Computed values

Within DFT-HSE06, As replacing Te complexed with Ga replacing Cd (As_Te–Ga_Cd) in zinc blende cadmium telluride [F-43m] is found to have a pairing energy (energy released on pairing) for Fermi level in the middle of the gap of 0.64 eV, a pairing energy (energy released on pairing) for Fermi level at the conduction band minimum of 0.64 eV and a pairing energy (energy released on pairing) for neutral defects of 2.00 eV.

The (110) facet of rock salt manganese(II) oxide [Fm-3m] (terminated by MnO over MnO, from the bulk band edges) was studied in DFT-HSE06, where its E_vac − E_CBM equals 1.99 eV.

Within r2SCAN+rVV10, Nb2Te [P4/nmm] is found to have an E_exf of 31.9 meV/Å², an exfoliation energy per atom of 64 meV/atom, a single-layer electronic density of states at the Fermi energy of 0.68 per eV per atom, a monolayer work function of 3.92 eV and a net magnetic moment of the monolayer of 0.19 μB per formula unit.

The (101) facet of orthorhombic NdNi2In [Pmma] (terminated by Nd over Ni and, on the other side, terminated by Ni over In) was studied in DFT-r2SCAN, where its surface energy γ̄ (mean of top and bottom surfaces) equals 1.30 J/m² and its mean direction-averaged surface stress (tensile positive) equals 1.4 N/m.

The (210) facet of orthorhombic MnCuAs (copper manganese arsenide) [Pnma] (terminated by As over Mn) was studied in DFT-r2SCAN, where its WF equals 4.35 eV.

In on C's site in 4H-SiC [P63mc] (site 2b at 1/3 2/3 0.44) was studied in r2SCAN with HSE06 band edges (remark: further charges may be stable), where its full width at half maximum of the emission band at 300 K for hole capture at charge -1 equals 0.39 eV.

Within r2SCAN+U, the (2-1-14) surface of InAlVF6 [P312] (ending in F over InAlVF4) is found to have a magnetic moment within the atomic spheres of the uppermost V atoms of 2.18 μB.

The (100) facet of Mn3PtN antiperovskite (terminated by MnPt over Mn2N) was studied in DFT-r2SCAN, where its WF equals 4.66 eV.

Within r2SCAN with HSE06 band edges, a Se-on-O antisite defect (Se_O) in orthorhombic YBO2Se [Cmc21] (Wyckoff site 4a, x = 0, y = 0.12, z = 0.52) is found to have a number of unpaired electrons per defect of charge +2 of 0.00, a number of unpaired electrons per defect of charge +1 of 1, a number of unpaired electrons per defect of charge 0 of 0.00 and a number of unpaired electrons per defect of charge -1 of 1.

F replacing O (F_O) in α-gallium oxide [R-3c] was studied in DD-RSH-CAM (remark: further charges may be stable), where its transition level ε(+/0) measured from the VBM equals 5.86 eV and its donor ionization energy (+/0) equals 0.02 eV.

Within DFT-r2SCAN, the (011) facet of orthorhombic ZrTa2C3 [Immm] (terminated by half a plane of Zr over C) is found to have a mean tensile surface stress (τ11 + τ22)/2 of 1.9 N/m.

Within DFT-HSE06, the (0001) facet of rhombohedral Cu3VTe3Se [R3m] (terminated by 3 Cu over Se, from the bulk band edges) is found to have an E_vac − E_CBM of 4.96 eV.